Simulation summary

| crystal | space group | system | theory | specific surface energy [J m⁻²] | expt. |
|---|---|---|---|---|---|
| (210) triclinic Mg₈InSb₇F₄₀ surface | No. 1 | - | r2SCAN meta-GGA | 0.38 | - |
| (011̄2) rhombohedral Dy₂Fe₁₄Al₃ surface | No. 160 | - | r2SCAN meta-GGA | 2.04 | - |
| (011̄8) rhombohedral GaAlAsP surface | No. 160 | - | r2SCAN+rVV10 | 1.00 | - |
| (101̄) monoclinic Mg₇CdZn₁₆S₂₄ surface | No. 6 | - | r2SCAN meta-GGA | 0.53 | - |
| (101̄0) hexagonal Sc₂BiSe surface | No. 194 | - | r2SCAN+rVV10 | 0.91 | - |
| orthorhombic BiMg₂O₂(PO₄) | No. 63 | (221)-oriented surface | r2SCAN+rVV10 | 1.02 | - |
| Nb2Co3Ge | P63/mmc | (10-13) surface | r2SCAN meta-GGA | 2.38 | - |
| (202̄3) hcp Tl surface | - | - | r2SCAN+rVV10 | 0.53 | Tl (phase not stated): mean surface energy 0.56 J/m² (553 K) |
| (001) orthorhombic BaIn₂Sb₄ surface | No. 62 | - | r2SCAN+rVV10 | 0.45 | - |
| (100) tetragonal CaLaPd₄Si₄ surface | No. 123 | - | r2SCAN meta-GGA | 1.34 | - |
| (011) orthorhombic KNd₂CuS₄ surface | No. 63 | - | r2SCAN+rVV10 | 0.77 | - |
| (112̄6) rhombohedral Fe₈Al surface | No. 148 | - | r2SCAN meta-GGA | 2.58 | - |